Task: estimate the MN12-SX result for ScBiO4 in Cmmm (biaxial ε∥ = -0.5%, (010) plane).
Answer: lowest photon energy hν with α ≥ 10 μm⁻¹ 3.625 eV, reflectance (589 nm) 14.16 %, refractive index n (λ = 589 nm) 2.207, 589 nm extinction coefficient 0.000, refractive index n (λ = 193 nm) 2.170 and 193 nm extinction coefficient 0.480

Q: What does GW (G0W0@HSE06) give for AlBiTe in Pnma?
A: The lowest photon energy hν with α ≥ 10 μm⁻¹ is 2.340 eV, the reflectance (589 nm) is 35.88 %, the refractive index n (λ = 589 nm) is 3.982, the 589 nm extinction coefficient is 0.138, the refractive index n (λ = 193 nm) is 1.239 and the 193 nm extinction coefficient is 2.288.

Task: estimate the B1WC result for Ga2SeSTe in Cc.
Answer: lowest photon energy hν with α ≥ 10 μm⁻¹ 3.189 eV, reflectance (589 nm) 20.91 %, refractive index n (λ = 589 nm) 2.685, 589 nm extinction coefficient 0.000, refractive index n (λ = 193 nm) 2.350 and 193 nm extinction coefficient 2.121

Task: estimate the HSE06 result for Sc4TeSe5 in C2.
Answer: lowest photon energy hν with α ≥ 10 μm⁻¹ 2.198 eV, reflectance (589 nm) 36.13 %, refractive index n (λ = 589 nm) 3.993, 589 nm extinction coefficient 0.277, refractive index n (λ = 193 nm) 1.742 and 193 nm extinction coefficient 2.004

Q: What does mBJ give for ordered CsAl0.5Ga0.5C2O6 in P-1 (uniaxial strain ε = -2% along [100])?
A: The lowest photon energy hν with α ≥ 10 μm⁻¹ is 7.382 eV, the reflectance (589 nm) is 4.756 %, the refractive index n (λ = 589 nm) is 1.558, the 589 nm extinction coefficient is 0.000, the refractive index n (λ = 193 nm) is 1.743 and the 193 nm extinction coefficient is 0.000.

Q: What does HSE06 give for In2Al5Sb6As in R3m?
A: The lowest photon energy hν with α ≥ 10 μm⁻¹ is 2.366 eV, the reflectance (589 nm) is 34.94 %, the refractive index n (λ = 589 nm) is 3.882, the 589 nm extinction coefficient is 0.182, the refractive index n (λ = 193 nm) is 0.977 and the 193 nm extinction coefficient is 2.458.

Q: What does rev-vdW-DF2 give for SbSBr in P3m1?
A: The lowest photon energy hν with α ≥ 10 μm⁻¹ is 1.774 eV, the reflectance (589 nm) is 37.47 %, the refractive index n (λ = 589 nm) is 4.046, the 589 nm extinction coefficient is 0.647, the refractive index n (λ = 193 nm) is 0.987 and the 193 nm extinction coefficient is 1.624.

Q: What does HSE06+D3 give for GeF4 in I-43m (at p = 2 GPa)?
A: The lowest photon energy hν with α ≥ 10 μm⁻¹ is 8.415 eV, the reflectance (589 nm) is 2.344 %, the refractive index n (λ = 589 nm) is 1.361, the 589 nm extinction coefficient is 0.000, the refractive index n (λ = 193 nm) is 1.439 and the 193 nm extinction coefficient is 0.000.

Q: What does GW (G0W0@HSE06) give for SrCu2SiSe4 in I222?
A: The lowest photon energy hν with α ≥ 10 μm⁻¹ is 3.165 eV, the reflectance (589 nm) is 21.43 %, the refractive index n (λ = 589 nm) is 2.724, the 589 nm extinction coefficient is 0.035, the refractive index n (λ = 193 nm) is 2.567 and the 193 nm extinction coefficient is 1.767.

Task: estimate the HSE06 result for Ag2AsOF5 in Imm2 (biaxial ε∥ = +2%, (001) plane).
Answer: lowest photon energy hν with α ≥ 10 μm⁻¹ 6.899 eV, reflectance (589 nm) 3.253 %, refractive index n (λ = 589 nm) 1.440, 589 nm extinction coefficient 0.000, refractive index n (λ = 193 nm) 1.558 and 193 nm extinction coefficient 0.085

Q: What does DD-r2SCANH give for BaSrNH in P63mc (on the lattice of BaCaNH)?
A: The lowest photon energy hν with α ≥ 10 μm⁻¹ is 3.030 eV, the reflectance (589 nm) is 19.99 %, the refractive index n (λ = 589 nm) is 2.618, the 589 nm extinction coefficient is 0.000, the refractive index n (λ = 193 nm) is 1.555 and the 193 nm extinction coefficient is 1.540.

Task: estimate the rev-vdW-DF2 result for Sc2MgGeO5 in P3m1.
Answer: lowest photon energy hν with α ≥ 10 μm⁻¹ 2.745 eV, reflectance (589 nm) 19.42 %, refractive index n (λ = 589 nm) 2.576, 589 nm extinction coefficient 0.000, refractive index n (λ = 193 nm) 2.158 and 193 nm extinction coefficient 1.779

Task: estimate the TASK result for SnAsS3 in C2/m.
Answer: lowest photon energy hν with α ≥ 10 μm⁻¹ 2.418 eV, reflectance (589 nm) 30.50 %, refractive index n (λ = 589 nm) 3.467 and 193 nm extinction coefficient 1.725

Q: What does HSE06 give for BaSrZn2Cl8 in I-4?
A: The lowest photon energy hν with α ≥ 10 μm⁻¹ is 6.553 eV, the reflectance (589 nm) is 7.519 %, the refractive index n (λ = 589 nm) is 1.756, the 589 nm extinction coefficient is 0.000, the refractive index n (λ = 193 nm) is 2.212 and the 193 nm extinction coefficient is 0.077.

Task: estimate the GW (G0W0@r2SCAN) result for HfSi3C4 in P-43m (Imm2-ordered, unlike-pair fraction 50%).
Answer: lowest photon energy hν with α ≥ 10 μm⁻¹ 3.356 eV, reflectance (589 nm) 26.71 %, refractive index n (λ = 589 nm) 3.139, 589 nm extinction coefficient 0.000, refractive index n (λ = 193 nm) 2.879 and 193 nm extinction coefficient 1.916

Q: What does DD-r2SCANH give for Rb2SnCl4I2 in I4/mmm?
A: The lowest photon energy hν with α ≥ 10 μm⁻¹ is 4.756 eV, the reflectance (589 nm) is 7.731 %, the refractive index n (λ = 589 nm) is 1.770, the 589 nm extinction coefficient is 0.000, the refractive index n (λ = 193 nm) is 1.954 and the 193 nm extinction coefficient is 0.047.